compound, symmetry, system, theory, single-axis r.m.s. vibration amplitude of sodium at 298 K calculated with the PBEsol functional [Å]
NaInSe2, I4/mcm, element: Na, "PBEsol, harmonic", 0.218